Calculated properties

Task: estimate the VASP (PBE) result for Rh/Rh(100) at 640 K and 3 ML/s.
Answer: terrace diffusion barrier E_d 0.800 eV, migration barrier over a descending step 1.03 eV, log₁₀ of the nucleation density in islands/cm² 12.53, exposed seed area fraction after 1 ML of deposition 28.7 % and fraction of atoms exchanged into the seed layer 0.0 %